Calculations on an O atom (in C6H17HfN2O; bonded to H and Hf) of the adsorbed product of the step O-Hf(NEtMe)3* + H2O → O-Hf(NEtMe)2(OH)* + HNEtMe (earlier: Hf(NEtMe)4 binds at O-H and loses NEtMe as HNEtMe) on OH-terminated amorphous InGaZnO₄ (6.9 OH nm⁻²) (coverage 0.86 per nm²) with PBEsol ΔSCF on r²SCAN+rVV10 geometries (remark: not checked against measurements; one small patch, and a learned potential made the glass; the surface is metastable, as it has a lower form; the product may have lower forms) yield an O 1s core-level shift with respect to O bound to 2 H atoms in gaseous H₂O of -3.94 eV. Calculations on the third transition state for Si–N bond breaking in aqueous silicon nitride etching by H2O with the aid of NH₃ (cluster model Si(NHSiH₃)(NH₂)₂-NH₂) (3 further explicit waters, etchant at 1 mol/L, associative path; at this point: Si-N breaks) with ωB97M-V/SMD//B3LYP-D4 yield a Wiberg bond order between the central Si and the leaving N of 0.17, an intrinsic atomic orbital (IAO) charge on the Si center of 1.76 e and an IAO charge on the leaving N of -0.82 e. With HSE06 on r²SCAN+rVV10 geometries, we obtain for zinc blende AlN with Ti on 8.33% of the cation sites and C on 8.33% of the anion sites (stress-free, one quasi-random Al44Ti4C4N44 cell) (remark: not checked against measurements) a VBM position with the wurtzite VBM as zero, anion-aligned of -0.29 eV and a lowest unoccupied level relative to that of the wurtzite phase, aligned at the anions of -0.89 eV. Calculations on O-site Se in beta-gallia (C2/m) (on the O site with 4 Ga neighbours at a mean 2.01 Å, net spin 0 μB at charge +4 and 1 μB at charge +3, in a metastable form at charge +3) with r²SCAN + one-dimensional multiphonon theory with HSE06 coupling (remark: it has rearranged away from the named sites; one charge is never the lowest (negative U); an unsure charge correction; from an extrapolated curve; other routes probably dominate; such values missed their lab check badly, and real capture can be far faster) yield a direct MPE electron capture cross section at room temperature (initial charge +4) of 1.8e-16 cm². Calculations on the band of the antisymmetric Si-C stretch of CH3 bonded to Mo and Si (one mode per cell) at the reacting site after the step SiMe3(NMe2) → SiMe3* + NMe2* on bare Mo(110) (1.1 nm² cell) with rev-vdW-DF2 (remark: the product may have lower forms) yield an average length of the stretching bonds of 1.932 Å. Calculations on a surface Si atom (bonded to 3 C, and to S of the adsorbate; 0.1 Å below the adsorbate-free surface's top heavy atom) beside intact adsorbed EtSH on bare 4H-SiC(11-20) (coverage 0.93 per nm²) with HSE06 ΔSCF on r²SCAN+rVV10 geometries (remark: its lab check passed, but had no case like this; at best metastable, as a reacted form is lower) yield a Si 2p3/2 core-level binding energy (CLBE, from the surface's pre-adsorption vacuum level, aligned to one measured peak) of 105.72 eV and a Si 2p3/2 binding energy shift relative to the substrate peak of 0.16 eV. With r2SCAN, we obtain for an O atom (of a hydroxyl; neighbours Ga at 1.92 Å (which has 5 O), In at 2.12 Å (5 O); H at 0.968 Å; 0.97 Å from the defect) at an O vacancy holding two H (charge +2; as one H on metal and a hydroxyl; the missing O was bonded to 3 Ga; nearest metals Ga at 1.9 Å, Ga at 1.9 Å, Ga at 3.1 Å, Ga at 3.8 Å and Ga at 3.9 Å) in amorphous In-Ga oxide (In:Ga = 1:5) (remark: not checked against measurements; a learned potential made the glass; without the cell's charged background, about 0.2 eV higher per unit of positive charge; with the core hole its sign may differ) an initial-state O 1s binding energy relative to the average for oxygen in the defect-free film of 1.31 eV and a defect-induced initial-state shift in the O 1s binding energy of the same atom of 1.79 eV. Calculations on gaseous SiF2(OH) (name: difluoro(hydroxo)silicon) with binary-encounter-Bethe (BEB) theory on G0W0 levels//ωB97X-D3(BJ) (remark: not checked against measurements) yield a total ionization cross section at an incident electron energy of 10 eV of 0.00250 Å², a total ionization cross section at an incident electron energy of 12 eV of 0.128 Å², a total ionization cross section at an incident electron energy of 15 eV of 0.365 Å², a total ionization cross section at an incident electron energy of 20 eV of 1.37 Å², a total ionization cross section at an incident electron energy of 30 eV of 3.47 Å² and a total ionization cross section at an incident electron energy of 50 eV of 5.61 Å².